- ordered AgGa0.5Al0.5O2 (P-3m1, No. 164), Dy dopant on an Ag site: r2SCAN with HSE06 band edges (remark: further charges may be stable; 4f levels left out) (+2/+1) level relative to the valence band maximum 1.99 eV, (+2/+1) level's depth below the conduction band minimum 0.44 eV, (+1/0) level relative to the valence band maximum 2.35 eV, (+1/0) level's depth below the conduction band minimum 0.07 eV
- SrIn2Se4 (Fddd), Se vacancy, site 32h at 0.0 0.09 0.5: r2SCAN+rVV10 with HSE06 band edges (remark: further charges may be stable) N_unpaired (q = +2) 0.00, N_unpaired (q = 0) 0.00, N_unpaired (q = -1) 1
- ordered Mg0.25Hg0.75Te (P-43m, No. 215), (100) surface plane, terminated by half a layer of Hg, with 2 Te beneath: r2SCAN+rVV10 surface formation energy 0.24 J m-2
- Fe2P-type Pt2Ge (P-62m, No. 189), (0001) surface plane, Pt3Ge-terminated, with Pt3Ge2 beneath: r2SCAN electron work function 5.16 eV
- orthorhombic YF3 (Pnma), interstitial F, in the growth that favours it most: r2SCAN with HSE06 band edges defect formation energy ΔH_D,q (q = +1, E_F = E_V) 1.22 eV, defect formation energy ΔH_D,q (q = 0, E_F = E_V) 2.61 eV, defect formation energy ΔH_D,q (q = -1, E_F = E_V) 5.51 eV
- SnVO2 (C2/m, No. 12), neutral Sn vacancy, Sn-rich limit: r2SCAN+U unrelaxed formation energy E_f 0.46 eV, ΔM_tot 0.0 μB
- ordered BeSe0.5S0.5 (I-42d, No. 122), (110) surface plane, Be2SeS-terminated, with Be2SeS beneath: r2SCAN surface formation energy 0.62 J m-2
- zinc-blende boron arsenide, B-vacancy-assisted migration of B-site Ga, 3- charge state: r2SCAN (remark: The r2SCAN search in 216 sites also met a path whose top is at only about 3.4 eV) migration barrier for 3D percolation 3.79 eV, max. E_TS over solute jumps 1.77 eV
- Y5Rh2In4 (Pbam), In and Rh on each other's sites, charge: 0: r2SCAN site-exchange energy for two neighboring atoms 1.52 eV
- RbKS (Pnma, No. 62), Ba dopant on a K site: HSE06 (+1/0) level relative to the valence band maximum 3.33 eV, (+1/0) level's depth below the conduction band minimum 0.07 eV
- Y2ScInS6 (R3, No. 146), In antisite on the Y site, 3a site at x = 0, y = 0, z = 0.5, growth conditions giving the lowest defect formation energy: r2SCAN with HSE06 band edges ΔH_f (E_F = E_VBM + E_g/2) 0.06 eV
- AuAlTe2 (Ibam), Te on Al's site, in the growth that favours it most: r2SCAN+rVV10 with HSE06 band edges defect formation energy ΔH_D,q (q = +2, E_F = E_V) 2.01 eV, defect formation energy ΔH_D,q (q = +1, E_F = E_V) 1.49 eV, defect formation energy ΔH_D,q (q = 0, E_F = E_V) 1.94 eV, defect formation energy ΔH_D,q (q = -1, E_F = E_V) 2.83 eV, defect formation energy ΔH_D,q (q = -2, E_F = E_V) 4.52 eV, defect formation energy ΔH_D,q (q = -3, E_F = E_V) 6.34 eV
- GaV3O8 (Cm), (110) surface, ending in O over O, V and O and, on the other side, ending in O over O and Ga: r2SCAN+U averaged surface energy E_surf 0.65 J m-2, tensile surface stress averaged over both faces and all in-plane directions 1.3 N/m
- alpha-aluminum oxide (R-3c, No. 167), C-Mg pair (C_Al–Mg_Al): r2SCAN metastable (-2/-3) level relative to the valence band maximum 5.58 eV
- β-SrSi2 (I41/amd), (001) surface, ending in Si over Sr: r2SCAN direction-averaged surface stress (tensile positive) 1.0 N/m
- Cu2ScO4 (I41/a, No. 88), (211) surface plane, O-terminated, with O and ScO beneath, from the bulk band edges: r2SCAN electron affinity χ 5.26 eV
- NdRh2P2 (P4/nmm, No. 129), (101) surface plane, terminated by half a layer of Nd, with RhP beneath: r2SCAN electron work function 2.97 eV
- 2H-aluminum nitride, Ga-Hf pair (Ga_Al–Hf_Al): PBE0 E_b for Ga_Al^{0} + Hf_Al^{+1} ⇌ (Ga_Al–Hf_Al)^{+1} (positive means attraction) 0.02 eV, E_b for Ga_Al^{0} + Hf_Al^{0} ⇌ (Ga_Al–Hf_Al)^{0} (positive means attraction) 0.01 eV, E_b for Ga_Al^{0} + Hf_Al^{-1} ⇌ (Ga_Al–Hf_Al)^{-1} (positive means attraction) 0.43 eV
- C6H16Ag2Cl4N2 (P21/c, No. 14), (100) surface plane, Ag-terminated, with Cl beneath, from the bulk band edges: HSE06 electron affinity χ 2.91 eV
- hafnon (hafnium orthosilicate), Si-Si pair (Si_Hf–Si_Hf): r2SCAN (+3/+2) level relative to the valence band maximum -0.26 eV, (+2/+1) level relative to the valence band maximum 0.06 eV, (+1/0) level relative to the valence band maximum 0.25 eV, (0/-2) level relative to the valence band maximum 3.28 eV
- LiBaAs (P-6m2, No. 187): r2SCAN+rVV10 with HSE06 band edges p-type pinning level above the valence band edge -0.28 eV, depth of the n-type pinning level below E_C -0.62 eV
- Ba4Sn2O (P21/m, No. 11), (110) surface plane, Ba-terminated, with Ba and Sn beneath: r2SCAN direction-averaged surface stress (tensile positive) 0.2 N/m
- CaGaN (P4/nmm), (100) surface, ending in CaGaN over CaGaN: r2SCAN electron work function 3.30 eV
- InGaZnO4 (IGZO) (P2/m, No. 10), Al-vacancy pair (Al_Zn–V_Zn), modeled as an ordered alloy: r2SCAN (remark: the host may rearrange around Al_Zn–v_Zn(+2); a lower state of Al_Zn–v_Zn(+2) may be missing; the host may rearrange around v_Zn(+1); a lower state of v_Zn(+1) may be missing) E_b for Al_Zn^{+1} + V_Zn^{+1} ⇌ (Al_Zn–V_Zn)^{+2} (positive means attraction) 0.12 eV
- γ-tantalum oxynitride, N self-interstitial, defect formation energy minimized over growth conditions: r2SCAN with HSE06 band edges (remark: further charges may be stable) ΔH_f (E_F = E_VBM + E_g/2) 2.95 eV
- GeO2 (P42/mnm), Nb migration by the vacancy mechanism, rutile, on Ge's site, paired with a vacancy of Ge, charge -3: HSE06 migration barrier height along [0 0 1] 4.17 eV, max. E_TS over solute jumps 3.22 eV
- Zr2NiP (P21/m, No. 11), (001) surface plane, Zr-terminated, with P beneath: r2SCAN surface formation energy 2.28 J m-2
- Nb6SbTe (Pm-3, No. 200), (100) surface plane, terminated by half a layer of Nb2Te, with Nb beneath: r2SCAN surface formation energy 2.02 J m-2
- ordered ZnSn0.5Si0.5P2 (I-4, No. 82), Gd dopant on a Zn site, 2c site (0, 0.5, 0.25), most favorable growth conditions for this defect: r2SCAN with HSE06 band edges (remark: further charges may be stable) defect formation energy ΔH_D,q (q = 0, E_F = E_V) 2.79 eV, defect formation energy ΔH_D,q (q = -1, E_F = E_V) 4.58 eV, defect formation energy ΔH_D,q (q = -2, E_F = E_V) 7.13 eV
- Sr2LaMg9 (R-3m, No. 166), (01-12) surface plane, terminated by 3 Mg, with Sr beneath: r2SCAN electron work function 3.14 eV
- CsSmSiS4 (P212121), Mg on Sm's site: HSE06 (remark: 4f levels left out) (+1/-1) level relative to the valence band maximum 1.23 eV, (+1/-1) level's depth below the conduction band minimum 2.59 eV
- DyMoO4Cl (C2/m): r2SCAN with HSE06 band edges (remark: only lower bounds) p-type pinning level above the valence band edge 0.83 eV